Simulation summary

Task: estimate the HSE06 result for a substitutional Sb impurity at the Te site in Mg3CdTe4 in #215 (ordered phase of the alloy).
Answer: distance from the Sb atom to its nearest neighbour, Mg (charge 0) 2.80 Å and displacement of the Sb atom from the lattice site (charge 0) 0.06 Å

Q: What does rev-vdW-DF2 give for the band of the free N-H stretch of hydrogen-bonded NH2 bonded to Ga (one mode per cell) at the reacting site after the step N-H* + HfCl4 → N-HfCl3* + HCl on saturated GaN(10-10) with one Ga–NH2 bond per topmost Ga and one N–H bond per topmost N (A_cell = 1.0 nm²) (remark: not checked against measurements; the product may have lower forms)?
A: The infrared intensity (per cell, field normal to the surface) is 0.0 km/mol.

Q: What does RPBE//r²SCAN+rVV10 give for the reaction S(g) → S(surface) on Rh(111) surface carrying 12.1 adsorbed sulfur atoms per nm², with no termination before adsorption (A = 0.75 nm² per surface cell) (remark: r2SCAN+rVV10 missed its lab check; a rebuilt layer, which a real surface needn't reach; r2SCAN+rVV10's magnetism here may be an artefact)?
A: The mean reaction energy (from zero up to this coverage) is -3.87 eV.

Q: What does HSE06 give for a Be-vacancy complex in cubic diamond (carbon) (charge -1, spin 1/2, about Cs symmetry, nucleus: C with 3 C at 1.51 to 1.53 Å, 2.69 Å from the atom with the most spin, mean of 2 alike)?
A: The principal ¹³C hyperfine value (smallest in size) is 78.5 MHz, the principal ¹³C hyperfine value (middle in size) is 78.7 MHz, the principal ¹³C hyperfine value (largest in size) is 134 MHz and the core-polarization part of the isotropic ¹³C hyperfine coupling is -20.2 MHz.